| Compound | Space group | Functional | Sizes of the largest moments within atomic spheres (Mn) [μB] | Sizes of the largest moments within atomic spheres (Fe) [μB] | Sizes of the largest moments within atomic spheres (Br) [μB] |
|---|---|---|---|---|---|
| MnFe2I6Br2 | P-3 | DFT-HSE06 | 4.56 | 3.80 | 0.18 |